Computed values

When the gas-phase insertion reaction of SiF2 with AlH(CH3)2 giving Al(SiHF2)(CH3)2 is calculated with ωB97X-D3(BJ), the reaction entropy at 298 K and 1 bar is -147.8 J/(mol K) and the zero-point contribution to the reaction enthalpy is 11.4 kJ/mol.

We ran ωB97X-D3(BJ) on the gas-phase protolysis SiH2I2 + CH3OH → SiHI2OCH3 + H2 and found that its reaction entropy at 298 K and 1 bar is -42.4 J/(mol K) and its zero-point contribution to the reaction enthalpy is -16.6 kJ/mol.

We ran ωB97X-D3(BJ) on the gas-phase reaction HF + cyclo[OSiH2OSiH2OSiH2OSiH2] → HOSiH2OSiH2OSiH2OSiH2F (second reactant: a molecular model of a siloxane ring of four Si; surface modeled: silica) and found that its reaction entropy at 298 K and 1 bar is -109.7 J/(mol K) and its zero-point contribution to the reaction enthalpy is 8.4 kJ/mol.

We ran ωB97X-D3(BJ) on the homogeneous gas-phase protolytic reaction between MoOCl4 and N2H4 producing MoO(NH2NH)Cl3 and HCl and found that its reaction entropy at 298 K and 1 bar is -24.4 J/(mol K) and its zero-point contribution to the reaction enthalpy is -7.5 kJ/mol.

We ran ωB97X-D3(BJ) on the gas-phase silylation Zn(C2H5)2 + Si2H6 → Zn(C2H5)(SiH3) + SiH3CH2CH3 and found that its reaction entropy at 298 K and 1 bar is 13.4 J/(mol K) and its zero-point contribution to the reaction enthalpy is 2.5 kJ/mol.

When the gas-phase ligand exchange RhCl3 + Si2H6 → RhHCl2 + SiH3SiH2Cl is calculated with ωB97X-D3(BJ) (remark: a ground state's spin is unsure), the reaction entropy at 298 K and 1 bar is 32.3 J/(mol K) and the zero-point contribution to the reaction enthalpy is -1.1 kJ/mol.

When the gas-phase insertion Ru(CH3)Cp(CO)2 + SiH2 → Ru(SiH2CH3)Cp(CO)2 is calculated with ωB97X-D3(BJ), the reaction entropy at 298 K and 1 bar is -159.3 J/(mol K) and the zero-point contribution to the reaction enthalpy is 17.2 kJ/mol.

When the metathesis reaction MoO2Cl2 + SiH2Cl2 → MoH(O)2Cl + SiHCl3 in the gas phase is calculated with ωB97X-D3(BJ), the reaction entropy at 298 K and 1 bar is 3.8 J/(mol K) and the zero-point contribution to the reaction enthalpy is -2.1 kJ/mol.

We ran ωB97X-D3(BJ) on the gas-phase ligand exchange Ti(N(CH3)2)4 + AlCl3 → Ti(N(CH3)2)3Cl + Al(N(CH3)2)Cl2 and found that its reaction entropy at 298 K and 1 bar is 1.1 J/(mol K) and its zero-point contribution to the reaction enthalpy is 5.4 kJ/mol.

We ran ωB97X-D3(BJ) on the gas-phase abstraction Ni(dmap)2 + OH → Ni(CH3N(CH3)CH2C(CH3)O)(dmap) + H2O (dmap: 1-dimethylamino-2-propoxide) and found that its reaction entropy at 298 K and 1 bar is 51.7 J/(mol K) and its zero-point contribution to the reaction enthalpy is -8.1 kJ/mol.

We ran ωB97X-D3(BJ) on the gas-phase silylation MoO2Cl2 + Si2Cl6 → MoO2(SiCl3)Cl + SiCl4 (remark: a species has a lower, rearranged form) and found that its reaction entropy at 298 K and 1 bar is 4.9 J/(mol K) and its zero-point contribution to the reaction enthalpy is -0.7 kJ/mol.

When the formation of RhH(Me-amd)Cl(CO)2 from Rh(Me-amd)(CO)2 and HCl by gas-phase oxidative addition (Me-amd: N,N'-dimethylacetamidinate) is calculated with ωB97X-D3(BJ) (remark: a species has a lower, rearranged form; the path may end in a higher isomer of the product), the reaction entropy at 298 K and 1 bar is -162.6 J/(mol K) and the zero-point contribution to the reaction enthalpy is 10.8 kJ/mol.